Calculated properties

Zr5Si3N (P63/mcm), wavelength: 920, thickness: 10 | r²SCAN, for the best-conducting or the mean polarisation (remark: above a zero of ε1 at 0.69 eV that is too damped to count) | energy of the lowest plasmon for the best-conducting or the mean polarisation 17.27 eV
Ti3O4 (I4/mmm), wavelength: 633, thickness: 10 | r²SCAN, for the best-conducting or the mean polarisation | energy of the lowest plasmon for the best-conducting or the mean polarisation 3.34 eV